{"formula": "FeSi-type ruthenium monosilicide", "case": "(001) surface plane, 4.7 Å film", "xc": "RPBE", "remark": "doubtful: it includes the strain energy of another functional's geometry", "surface energy [J/m2]": 1.78}
{"formula": "Cd₃SSeTe", "sg": "#44", "case": "(010) surface plane, 11.1 Å film", "xc": "PW91", "remark": "doubtful: it includes the strain energy of another functional's geometry", "surface energy [J/m2]": 0.26}
{"formula": "alpha-cristobalite silica", "sg": "#92", "case": "(001) surface plane, 10.6 Å film", "xc": "DFT-r2SCAN", "surface energy [J/m2]": 2.21, "measured": "SiO2 (amorphous): mean surface energy = 0.26 J/m² (296 K, total surface energy, anhydrous, heat of solution)"}
{"formula": "Al₂NiRh", "sg": "#123", "case": "(110) surface plane, 4.1 Å film", "xc": "optB88-vdW", "remark": "doubtful: it includes the strain energy of another functional's geometry", "surface energy [J/m2]": 1.90}
{"formula": "tantalum pentoxide", "sg": "#65", "case": "(110) surface plane, 3.7 Å film", "xc": "MACE-MPA-0 (machine-learned potential)", "surface energy [J/m2]": 0.56}
{"formula": "TiGeO₄", "sg": "#65", "case": "(010) surface plane, 16.1 Å film", "xc": "LDA+U", "remark": "doubtful: it includes the strain energy of another functional's geometry", "surface energy [J/m2]": 1.45}
{"formula": "VTa₂C₃", "sg": "#15", "case": "(010) surface plane, 13.9 Å film", "xc": "DFT-PBEsol", "surface energy [J/m2]": 3.35}
{"formula": "Al₃ScN₄", "sg": "#8", "case": "(010) surface plane, 6.5 Å film", "xc": "DFT-PBE", "surface energy [J/m2]": 1.69}
{"formula": "NiFe", "sg": "C2/m", "case": "(001) surface, 8.5 Å film", "xc": "MACE-MPA-0 (machine-learned potential)", "surface energy [J/m2]": 2.73}
{"formula": "TiLiO₂", "sg": "#123", "case": "(110) surface plane, 4.2 Å film", "xc": "DFT-PBE", "surface energy [J/m2]": 0.64}
{"formula": "chalcopyrite silver gallium sulfide", "sg": "#122", "case": "(110) surface plane, 4.1 Å film", "xc": "DFT (LDA)", "remark": "doubtful: it includes the strain energy of another functional's geometry", "surface energy [J/m2]": 0.49}
{"formula": "KSbS₂", "sg": "#15", "case": "(001) surface plane, 5.9 Å film", "xc": "r2SCAN+rVV10", "remark": "doubtful: it includes the strain energy of another functional's geometry", "surface energy [J/m2]": 0.22}
{"formula": "BiMgK", "sg": "#129", "case": "(100) surface plane, 9.7 Å film", "xc": "DFT-r2SCAN", "surface energy [J/m2]": 0.43}
{"formula": "RbTlO", "sg": "P4/nmm", "case": "(100) surface, 12.7 Å film", "xc": "SevenNet-l3i5+D3(BJ) (machine-learned potential)", "surface energy [J/m2]": 0.22}
{"formula": "InAl₅Sb₆", "sg": "#157", "case": "(101̄0) surface plane, 13.1 Å film", "xc": "DFT (LDA)", "surface energy [J/m2]": 0.63}
{"formula": "GeSi₂N₄", "sg": "#11", "case": "(010) surface plane, 6.0 Å film", "xc": "PET-OMat-S+D3(BJ) (machine-learned potential)", "surface energy [J/m2]": 2.68}
{"formula": "half-Heusler MnNiSb", "sg": "#216", "case": "(110) surface plane, 4.2 Å film", "xc": "DFT-PBE", "surface energy [J/m2]": 1.18}
{"formula": "Zr2CN", "sg": "P-3m1", "case": "(10-10) surface, 11.2 Å film", "xc": "DFT-PBE", "surface energy [J/m2]": 2.32}
{"formula": "AuCoSi₂", "sg": "#31", "case": "(100) surface plane, 10.5 Å film", "xc": "BLYP", "remark": "doubtful: it includes the strain energy of another functional's geometry", "surface energy [J/m2]": 0.70}
{"formula": "AlY₃N₄", "sg": "#166", "case": "(112̄0) surface plane, 6.7 Å film", "xc": "DFT-PBEsol", "surface energy [J/m2]": 1.86}
{"formula": "AlGaN₂", "sg": "#156", "case": "(112̄0) surface plane, 6.3 Å film", "xc": "DFT-PBE", "surface energy [J/m2]": 1.88}
{"formula": "SnPb", "sg": "#166", "case": "(112̄0) surface plane, 6.8 Å film", "xc": "DFT-PBEsol", "surface energy [J/m2]": 0.34}
{"formula": "cubic gallium antimonide", "case": "(110) surface plane, 17.3 Å film", "xc": "PBEsol+D3", "remark": "doubtful: it includes the strain energy of another functional's geometry", "surface energy [J/m2]": 0.71}
{"formula": "Rh₂SiGe", "sg": "#26", "case": "(010) surface plane, 6.4 Å film", "xc": "DFT-r2SCAN", "surface energy [J/m2]": 2.29}
{"formula": "Sn₄Cu₃Au", "sg": "#12", "case": "(010) surface plane, 10.7 Å film", "xc": "DFT-PBE", "surface energy [J/m2]": 0.71}
{"formula": "LiNa₂Te₃", "sg": "#63", "case": "(100) surface plane, 21.1 Å film", "xc": "DFT-PBE", "remark": "doubtful: it includes the strain energy of another functional's geometry", "surface energy [J/m2]": 0.30}
{"formula": "TiZrSr₂O₆", "sg": "#87", "case": "(100) surface plane, 11.2 Å film", "xc": "PET-MAD-S 1.6+D3(BJ) (machine-learned potential)", "surface energy [J/m2]": 1.43}
{"formula": "MnCdS₂", "sg": "#160", "case": "(112̄0) surface plane, 8.2 Å film", "xc": "DFT-PBEsol", "remark": "not the ground state; doubtful: it includes the strain energy of another functional's geometry", "surface energy [J/m2]": 0.46}
{"formula": "B19 PtTi", "case": "(100) surface plane, 11.6 Å film", "xc": "DFT-PBEsol", "remark": "doubtful: it includes the strain energy of another functional's geometry", "surface energy [J/m2]": 2.13}
{"formula": "dicalcium nitride", "sg": "#166", "case": "(112̄0) surface plane, 9.0 Å film", "xc": "DFT-r2SCAN", "surface energy [J/m2]": 0.95}
{"formula": "L12-ordered PtFe₃", "case": "(111) surface plane, 4.3 Å film", "xc": "DFT-PBE", "surface energy [J/m2]": 1.89}
{"formula": "MnCoB2", "sg": "Pmn21", "case": "(100) surface, 4.5 Å film", "xc": "DFT-PBE", "surface energy [J/m2]": 3.00}